DFT results

r2SCAN+D3(BJ) predicts that a nanosheet of ScSbTe₃ (double layer, interlayer rotation 180°, Te–Te eclipsed across the interface) (remark: doubtful: the gap is so narrow that the bands may be crossed or inverted) has a theoretical smallest direct gap of 0.114 eV.

DFT (LDA) predicts that a nanosheet of molybdenum(IV) selenide (MoSe₂) (double layer, 180° relative rotation, Se facing a hollow of the other layer) has an E_vac − E_CBM of 4.2 eV.

DFT-PBEsol gives Nb₄CNO₂ (R3̄m, No. 166) (1/1 superlattice) a theoretical bandgap energy of 0.0 eV.

PET-OMat-S (machine-learned potential) gives AlGaAsSb (Pm, No. 6) (1/1 superlattice) a V/N of 27 Å³/atom.

PET-OMat-S+D3(BJ) (machine-learned potential) predicts that a nanosheet of VPO₃ (bilayer, parallel stacking, O above subsurface O) has a binding energy per unit area between the two layers of 0.325 J/m².

PBE+D3(BJ) gives a nanosheet of TiSSe (bilayer, 0° twist, S atop Ti) a DOS near E_F (about ±0.2 eV) of 0.248 states/eV per atom and a binding energy per unit area between the two layers of 0.439 J/m².

DFT-PBE gives Mn3Fe3Sn2 (P-6m2) a total magnetic moment per atom of 1.4 μ_B/atom.

DFT-PBEsol predicts that Co₃SiGe (P6̄m2, No. 187) (3/3 superlattice) has a DOS near E_F (about ±0.4 eV) of 1.017 states/eV per atom, a degree of spin polarisation around E_F of -33.16 % and a maximum site-projected spin moment of 0.762 Bohr magnetons.

DFT-r2SCAN gives TaCo₂Al (P4/mmm, No. 123) a theoretical bandgap energy of 0.0 eV.

WC predicts that PbHfO3 (P4mm) has a hole eff. mass (directional harmonic avg.) of 0.554 m0.

rev-vdW-DF2 predicts that a nanosheet of molybdenum(IV) sulfide (MoS₂) (remark: doubtful: it includes the strain energy of another functional's geometry) has a formation energy from the elements of -1.0 eV per atom.

DFT (LDA) gives a sheet of CrPI (two layers, parallel, P over Cr) a DOS near E_F (about ±0.2 eV) of 0.648 states/eV per atom, a degree of spin polarisation around E_F of 67.04 %, a maximum site-projected spin moment of 2.063 Bohr magnetons and a binding energy per unit area between the two layers of 0.527 J/m².